DFT results

[LAK on r²SCAN geometries] Ga₂O₃ in the amorphous phase, Ga atom (neighbours O at 1.87, 1.87 and 1.87 Å; H at 1.64 Å; nearest metal Ga at 3.09 Å; 1.64 Å from the defect) at an O vacancy holding one H (charge 0; as H on metal; the missing O was bonded to 3 Ga; nearest metals Ga at 1.8 Å, Ga at 2.2 Å, Ga at 2.2 Å, Ga at 3.0 Å and Ga at 3.2 Å) (remark: not checked against measurements; a learned potential made the glass; the isotropic part lacks core polarization; this form is never the stable one in HSE06): isotropic ⁶⁹Ga hyperfine coupling = 1285 MHz, principal ⁶⁹Ga hyperfine value (smallest in size) = 1250 MHz, principal ⁶⁹Ga hyperfine value (middle in size) = 1252 MHz, principal ⁶⁹Ga hyperfine value (largest in size) = 1353 MHz
[HSE06 on r²SCAN geometries] amorphous InGaZnO4 of low density (5.24 g/cm³), Ga atom (neighbours O at 1.85, 1.86 and 1.87 Å; nearest metal Ga at 2.95 Å; 1.8 Å from the defect) with the most spin in its sphere at an O vacancy (charge +1; the missing O was bonded to 1 Ga and 3 Zn; nearest metals Ga at 1.8 Å, Zn at 2.5 Å, Zn at 2.5 Å, Zn at 2.7 Å and Zn at 3.7 Å) (remark: not checked against measurements; a learned potential made the glass; this method's Ga and In couplings were 30 to 70% too small in two measured radicals; the isotropic part lacks core polarization; this form is never the stable one in HSE06): isotropic ⁶⁹Ga hyperfine coupling = 2659 MHz, principal ⁶⁹Ga hyperfine value (smallest in size) = 2579 MHz, principal ⁶⁹Ga hyperfine value (middle in size) = 2581 MHz, principal ⁶⁹Ga hyperfine value (largest in size) = 2818 MHz